Calculated properties

r2SCAN meta-GGA gives an In atom (bonded to 6 O; 3.79 Å from the defect) at an O vacancy (charge 0; the missing O was bonded to 1 In, 1 Ga and 1 Zn; nearest metals Zn at 2.2 Å, In at 2.2 Å, Ga at 2.6 Å, Zn at 3.2 Å and Zn at 3.3 Å) in a-InGaZnO4 (low density, 5.53 g/cc) (remark: not checked against measurements; a learned potential made the glass; it may ionize in a larger cell; with the core hole its sign may differ) an initial-state In 1s binding-energy shift (relative to its element's mean in the defect-free film) of -0.47 eV and an initial-state In 1s binding-energy shift (relative to the same atom without the defect) of -0.25 eV.